| formula | system | functional | remark | initial-state chemical shift of the O 1s binding energy from its mean in the defect-free film [eV] | initial-state chemical shift of the O 1s XPS binding energy from the same atom's defect-free value [eV] |
|---|---|---|---|---|---|
| amorphous InGaZnO4 quenched at 270 K/ps | O atom (bonded to 3 In and 1 Zn; 3.67 Å from the defect) at interstitial H (charge +1; as a hydroxyl; nearest metals In at 2.6 Å, In at 2.7 Å, In at 2.8 Å, Ga at 2.8 Å and Zn at 2.9 Å) | r2SCAN meta-GGA | not checked against measurements; a learned potential made the glass; includes a lasting rearrangement of the glass; without the cell's charged background, about 0.2 eV higher per unit of positive charge; with the core hole its sign may differ | 0.44 | 0.23 |